DFT results

Q: What does DFT-r2SCAN give for Mg₄SrY (F4̄3m, No. 216)?
A: The reflectance (450 nm) is 49 %, the reflectance (550 nm) is 41 %, the reflectance (633 nm) is 69 % and the reflectance (650 nm) is 71 %.

Q: What does DFT-r2SCAN give for Mn₄P₂Y (P4₂/mnm, No. 136)?
A: The log moment slope with log volume is 1.39 and the hydrostatic bulk modulus is 85.0 GPa.

Q: What does r²SCAN+rVV10 give for Gd2SiBr2 (P-3m1)?
A: The nearest neighbours (Gd–Si) is 2.89 Å and the nearest neighbours (Gd–Br) is 2.97 Å.

Q: What does DFT-r2SCAN give for Ir₂V₂Y (I4/mmm, No. 139)?
A: The net magnetic moment is 0.00 μB per atom.

Q: What does r²SCAN+rVV10 shifted to the HSE06 gap give for BrI₅Rb₂Th (I4mm, No. 107)?
A: The onset of direct absorption at 1 per μm is 3.95 eV, the calculated onset above band gap is 0.17 eV, the onset of direct absorption at 10 per μm is 4.21 eV, the direct absorption at 589 nm is 0.00 per μm and the efficiency of an ideal solar cell 0.5 μm thick by direct absorption is 0.1 %.

Q: What does DFT-r2SCAN give for Sr2RhPtSn4 (Amm2)?
A: The permittivity at 633 nm (ε1) is 2.0 and the permittivity at 633 nm (ε2) is 12.

Task: estimate the DFT-r2SCAN result for the 119Sn Mössbauer spectrum of Ga₆InSn₂ (C2/m, No. 12).
Answer: isomer shift against CaSnO3 or SnO2 (Sn) 2.43 mm/s, quadrupole splitting (Sn) -1.12 mm/s, field gradient Vzz (Sn) 12.9 ×10²¹ V/m² and field gradient's asymmetry (Sn) 0.49

Q: What does DFT-r2SCAN give for NiSbTi₂ (P2₁/m, No. 11)?
A: The resistivity times mean free path along worst axis is 30.4 ×10⁻¹⁶ Ω m².

Q: What does DFT-r2SCAN give for YAsO3 (R3m)?
A: The elastic constant (C11) is 152 GPa, the elastic constant (C12) is 101 GPa, the elastic constant (C13) is 52.9 GPa, the elastic constant (C33) is 63.0 GPa, the elastic constant (C44) is 19.8 GPa and the elastic constant (C14) is 8.0 GPa.

Q: What does DFT-r2SCAN give for Cu₂NpRa₂S₅ (C2/m, No. 12)?
A: The energy above hull is 0.0 meV/atom, the cohesive energy is 4.66 eV/atom, the density is 6.64 g/cm³ and the formation energy with spin-orbit coupling is -1.669 eV/atom.

Task: estimate the DFT-r2SCAN result for Ti₅Zn₂ (C2/m, No. 12).
Answer: resistivity times mean free path along worst axis 32.9 ×10⁻¹⁶ Ω m² and spin polarisation of current 13 %

Q: What does DFT-r2SCAN give for SrMg3Ag2 (C2/m)?
A: The reflectance (450 nm) is 71 %, the reflectance (550 nm) is 79 %, the reflectance (633 nm) is 85 % and the reflectance (650 nm) is 85 %.